First-principles data

With rev-vdW-DF2//r2SCAN+rVV10, we obtain for the reaction Al* + Hacnac(g) → Al(acnac)* + H* (on O) (acnac = 4-iminopent-2-en-2-olate) at a top Al atom (originally bonded to 3 O) on bare amorphous Al2O3 (1.11 nm² cell) (remark: not checked against measurements; one patch of a glass that a learned potential made) a reaction energy of the ligand's uptake of -2.37 eV.
With HSE06-D3(BJ)//r2SCAN+rVV10, we obtain for the reaction Hf(py)* + pyridine(g) → Hf(py)2* (py = pyridine) at a top Hf atom (originally bonded to 4 O and 3 Cl) on chlorinated monoclinic HfO2(-111), with 9.2 Cl per nm² (1.31 nm² cell) (remark: not checked against measurements; a state may be metastable; crowded by its periodic images; includes the strain of a crowded layer; may include a rearrangement of the surface) a reaction energy of the ligand's uptake of -0.89 eV.
With rev-vdW-DF2//r2SCAN+rVV10, we obtain for the reaction Al(acac)* + F* + Hacac(g) → Al(acac)2* + HF(g) at the added Al atom (originally bonded to 5 F) on α-AlF3(01-12) plus one AlF3 unit (in-plane supercell area: 1.92 nm2) (remark: not checked against measurements; a state may be metastable) a reaction energy of the ligand's uptake of -0.59 eV.